Simulation summary

Q: What does r2SCANh give for CaCl2-type CaBr2 in Pnnm?
A: The formation energy is -2.35 eV per atom.
Measurements on it find a formation enthalpy of -682.8 kJ/mol.

Task: estimate the DFT-PBEsol result for B2 ClCs.
Answer: formation energy -2.01 eV per atom
As measured, it has a formation enthalpy of -443.04 kJ/mol, or -2.2959 eV/atom (298 K).